{"compound": "O monovacancy close to the am-Al2O3/beta-Ga2O3(-201) heterointerface", "system": "0.8 Å into the β-Ga2O3 from interface 2, at a site bonded to 3 Ga", "method": "DFT-HSE06", "remark": "one site in one model", "net spin polarization N↑ − N↓ in charge state +1 [μ_B]": 1, "shortest Ga-Ga distance across the vacancy in charge state +1 [Å]": 3.16, "max. Hirshfeld spin per atom (Ga, q = +1) [μ_B]": 0.43}
{"compound": "non-crystalline HfO2 with 6.7 surface OH groups per square nanometer", "system": "reaction O-H* + Hf(NMe2)4 → O-Hf(NMe2)3* + HNMe2 (Hf(NMe2)4 = tetrakis(dimethylamido)hafnium) at a full inhibitor layer of butylamine (bound by BuNH2 + OH* → C4H10N* + H2O; 4.2 per nm²), 1.19 nm² cell", "method": "r2SCAN+rVV10", "remark": "not checked against measurements; a surface atom is drawn up, over an unknown barrier; one patch of a glass that a learned potential made", "ΔE_rxn (separated reactants → adsorbed products) [eV]": 1.02, "E(separated products) − E(separated reactants) [eV]": 1.06}
{"compound": "zinc-blende gallium monoarsenide", "system": "Mo interstitial, neutral, 1e20 defects/cm³", "method": "HSE06 (partly with r2SCAN force constants) + T-matrix and Boltzmann transport", "remark": "the same calculation in r2SCAN missed its lab check; from a small supercell, whose images affect the defect strongly", "κ_lat at 300 K with defect-induced IFC changes alone (defect mass set to zero) [W/(m K)]": 25.6}
{"compound": "carborundum", "space_group": "P6_3mc", "system": "He_i at a (4,1)-type SF on the (0001) plane, 4H polytype, Zhdanov numbers counted towards the Si face, charge 0", "method": "r2SCAN (VASP)", "net Bader charge on He at the most stable site in or next to the fault [e]": -0.1, "d_min(He–Si) at the lowest-energy site in or beside the fault [Å]": 2.010, "Bader charge on He in the bulk-like region far from the fault [e]": -0.1, "minimum He–Si distance far from the fault plane [Å]": 2.010, "relaxation volume at a bulk-like site far from the fault plane [Å3]": 3.4}
{"compound": "bare W(110) slab", "system": "reaction pyridine → C5H4N* + H* (by C-H scission), 1.13 nm² cell", "method": "RPBE//r2SCAN+rVV10", "remark": "r2SCAN+rVV10 missed its lab check on barriers", "E_a from the adsorbed state [eV]": 0.76, "apparent activation energy relative to the separated reactants [eV]": -0.56}
{"compound": "adsorbed MoH2 on Si-terminated Mo5Si3(110)", "method": "RPBE//rev-vdW-DF2", "remark": "the same calculation in rev-vdW-DF2 missed its lab check", "formation energy relative to Mo(s) and H2(g) [eV]": 0.61}
{"compound": "Cu2Al3", "space_group": "P-3m1", "system": "substitutional Al on the Cu sublattice paired with a single Cu vacancy", "method": "PBEsol + transition-state theory with r2SCAN vibrations", "remark": "the same calculation in r2SCAN missed its lab check on diffusion in compounds; a lower path may exist", "log₁₀ of the defect's own diffusivity parallel to c (cm²/s, not multiplied by defect concentration) at 300 °C": -14.1}
{"compound": "isolated Si⁰–Se⁰ atom pair", "system": "lowest electronic state found, head-on collision, by centre-of-mass energy", "method": "scalar-relativistic LDA", "remark": "not checked against measurements", "minimum internuclear distance at a collision energy of 1000 eV [Å]": 0.4929, "minimum internuclear distance at a collision energy of 3000 eV [Å]": 0.3244}
{"compound": "the reactant complex of the gas-phase reaction Ru(EtCp)(dmpd) + C6H5OH → Ru(OC6H5)(EtCp) + Hdmpd", "system": "singlet; second reactant: a molecular model of a phenolic hydroxyl; surface modeled: an oxidised carbon mask, or a resist; Hdmpd: 2,4-dimethyl-1,3-pentadiene, dmpd: 2,4-dimethylpentadienyl", "method": "ωB97X-D3(BJ)", "H–C distance (bond formed in the reaction) [Å]": 2.41, "H-C Mayer bond order (bond formed by the reaction)": 0.03}
{"compound": "isolated C⁰–Os⁰ atom pair", "system": "lowest electronic state found, relative to the separate atoms", "method": "scalar-relativistic PBE0", "remark": "not checked against measurements; lacks spin-orbit coupling, which matters here", "interaction potential at an internuclear distance of 1.4 Å [eV]": -3.868, "interaction potential at an internuclear distance of 1.5 Å [eV]": -5.734}
{"compound": "Si-terminated TaSi2(10-12) with an adlayer of I atoms", "system": "1.53 nm² cell", "method": "rev-vdW-DF2", "remark": "not checked against measurements", "E_f per adsorbate at 0.7 nm⁻² (average, referenced to I2(g)) [eV]": -1.60, "E_f per adsorbate at 2.6 nm⁻² (average, referenced to I2(g)) [eV]": -1.62, "E_f per adsorbate at 3.9 nm⁻² (average, referenced to I2(g)) [eV]": -1.59, "E_f per adsorbate at 5.2 nm⁻² (average, referenced to I2(g)) [eV]": -1.57, "E_f per adsorbate at 6.5 nm⁻² (average, referenced to I2(g)) [eV]": -1.42}
{"compound": "(0001)-oriented β-Si3N4 functionalized with OH (6.0 nm⁻²) and NH (6.0 nm⁻²)", "system": "ordered monolayer of the silanetriol C2H8O3Si (O-H* + R-Si(OH)3 → O-Si(OH)2R* + H2O, R = ethyl), 2 molecules per nm², 1 per cell", "method": "r2SCAN+rVV10 on rev-vdW-DF2 geometries", "remark": "not checked against measurements; the silanes aren't cross-linked", "ΔE_rxn per molecule (vs uncoated surface + gas, negative if favourable) [eV]": -0.81}
{"compound": "alpha-Al2O3", "space_group": "R-3c", "system": "interstitial As", "method": "DFT-r2SCAN", "remark": "the guest may have taken a host atom's site", "nearest-neighbour As–O distance, charge state +5 [Å]": 1.76, "nearest-neighbour As–Al distance, charge state -3 [Å]": 2.14}
{"compound": "gas-phase ion-pair process e⁻ + Co(SiCl3)(CO)3 → Co(CO)3⁺ + SiCl3⁻ + e⁻", "method": "r2SCAN-D4//ωB97X-D3(BJ)", "remark": "not checked against measurements", "E_th (thermochemical, 0 K) [eV]": 7.54}
{"compound": "Co", "space_group": "P63/mmc", "system": "N trapped at a vacancy, ferromagnetic, vacancies in equilibrium, under 1 bar of N2, if no compound forms", "method": "PBEsol on rescaled RPBE geometries", "remark": "not checked against measurements", "common logarithm of the equilibrium N-to-host atom ratio in solid solution at 100 °C": -26.9, "common logarithm of the equilibrium N-to-host atom ratio in solid solution at 400 °C": -16.5, "common logarithm of the equilibrium N-to-host atom ratio in solid solution at 800 °C": -11.7}
{"compound": "gaseous SeO2(OH)2", "system": "name: dihydroxodioxoselenium", "method": "ωB97M-V//ωB97X-D3(BJ)", "remark": "not checked against measurements", "vertical ionization energy [eV]": 12.09, "adiabatic ionization energy [eV]": 11.29, "electron affinity at the fixed neutral geometry [eV]": 0.02, "adiabatic electron affinity E_ea [eV]": 1.78, "negative-ion vertical detachment energy [eV]": 3.87}
{"compound": "TiI4 on N/Ti-terminated TiN(100)", "method": "rev-vdW-DF2", "remark": "an adsorbed state has a lower form, perhaps behind a barrier", "vibrational zero-point energy change accompanying adsorption [eV]": 0.01, "net QTAIM charge on the adsorbate [e]": -0.74, "Δφ on adsorption at 1.07 nm² per adsorbate [eV]": 1.50, "highest adsorbate normal-mode frequency (harmonic approximation) [1/cm]": 293}
{"compound": "bare Ru(0001) versus amorphous SiO2 with 4.1 Si-CH3 per nm²", "system": "initial uptake of tricarbonyl(trimethylenemethane)ruthenium after the inhibitor (dimethylamino)trimethylsilane (100 Pa; a layer with a one-molecule gap in each cell wherever it stays), precursor at 10 Pa", "method": "transition-state theory on optB88-vdW//r2SCAN+rVV10 (no better than guessing on published processes)", "remark": "r2SCAN+rVV10 missed its lab check on sticking probabilities; first steps on ideal surfaces, not a film's selectivity; one patch of a glass that a learned potential made; the slab may have a lower form; this approach missed its lab check on selectivity; uptake on Ru(0001) may be too high; uptake on methylated SiO2 may be too low", "log10 of the uptake rate on Ru(0001) over that on methylated SiO2 (150 °C)": 15.5, "log10 of the uptake rate on Ru(0001) over that on methylated SiO2 (250 °C)": 12.9, "log10 of the uptake rate on Ru(0001) over that on methylated SiO2 (350 °C)": 11.2}
{"compound": "amorphous In-Ga-Zn-O (In:Ga:Zn = 3:1:1)", "system": "O atom (bonded to 2 In and 1 Ga; to 3 In and 1 Ga without the defect; 2.81 Å from the defect) at interstitial H (charge -1; as H on metal; nearest metals In at 2.0 Å, In at 2.0 Å, In at 2.8 Å, In at 2.9 Å and In at 3.0 Å)", "method": "DFT-r2SCAN", "remark": "not checked against measurements; a learned potential made the glass; usually not the lowest form at this charge; includes a lasting rearrangement of the glass; without the cell's charged background, about 0.2 eV higher per unit of positive charge; with the core hole its sign may differ", "O 1s binding energy shift in the initial-state approximation, relative to the O mean in the pristine film [eV]": -0.31, "initial-state O 1s core-level shift (CLS) from the same atom's binding energy in the pristine structure [eV]": -0.17}
{"compound": "adsorbed In cluster of size n = 5 on Al(111)", "system": "lowest form found, unreacted with the surface", "method": "DFT-PBEsol", "remark": "the same calculation in r2SCAN+rVV10 missed its lab check", "per-atom dissociation energy of the supported cluster into isolated adatoms [eV]": 0.23, "energy released per atom on forming the adsorbed cluster from free gas-phase atoms (positive if exothermic) [eV]": 2.74, "binding energy relative to separate adsorbed clusters of 3 and 2 atoms (positive if bound) [eV]": 0.45}
{"compound": "decomposition of chemisorbed or physisorbed C2H4 to surface-bound CH2CH and H on Al/Co-terminated CoAl(110)", "method": "r2SCAN+rVV10//rev-vdW-DF2", "remark": "not checked against measurements; the slab's lower magnetic state isn't used", "ΔE_rxn (species adsorbed separately) [eV]": -0.22}
{"compound": "gaseous Ta(NMe2)3", "system": "name: tris(dimethylamido)tantalum", "method": "ωB97X-D3(BJ)", "distance between the central Ta atom and a coordinating N atom [Å]": 1.961, "∠N–Ta–N [°]": 120}
{"compound": "transition state of the gas-phase ligand exchange MoCp2Cl2 + AlH3 → MoHCp2Cl + AlH2Cl", "system": "singlet path", "method": "ωB97X-D3(BJ)", "incipient Al–Cl bond distance [Å]": 2.20, "Al–Cl Mayer bond order (forming bond)": 0.83}
{"compound": "freestanding (-111)-oriented monoclinic Hf0.5Zr0.5O2 (P21/c) thin film with a thickness of 5 cation layers", "system": "Hf and Zr in alternate planes, bare", "method": "r2SCAN+rVV10", "remark": "the same calculation in HSE06 missed its lab check; the k-mesh can miss a band edge", "ionisation potential from the bulk valence band maximum averaged over the two faces [eV]": 7.21}